A neutral O vacancy in Cs9K3Fe2W4O24 (space group P-3m1) was studied in r2SCAN+U, where its ΔM_tot per vacancy equals 0.00 μ_B.

A neutral O-site vacancy in orthorhombic Mn3Nb8O16 (space group Pmna) was studied in r²SCAN, where its ΔM_tot per vacancy equals -0.20 μ_B.